First-principles data

compound  theory  remark  terrace site-to-site jump frequency per path at 25 °C [s⁻¹]  terrace site-to-site jump frequency per path at 100 °C [s⁻¹]  terrace site-to-site jump frequency per path at 250 °C [s⁻¹]
lone aluminum adatom at a B step on Al(111) whose edge has copper in every second site  transition-state theory on PBEsol with r²SCAN+rVV10's prefactor  the same calculation in r2SCAN+rVV10 missed its lab check on barriers; the added element's arrangement is assumed  8.7e+09  2.8e+10  1.1e+11